{"compound": "monoclinic In3GaTe2Se2 (100)", "space_group": "C2", "system": "12.2 Å thick", "method": "HSE06", "remark": "doubtful: the cells may differ in a second way, such as a distortion that only some of them made, so their differences needn't come from the stated change", "ionization potential [eV]": 5.3}
{"compound": "orthorhombic CoPt2Ni (110)", "space_group": "Pmmm", "system": "8.6 Å thick", "method": "PW91", "work function [eV]": 5.3}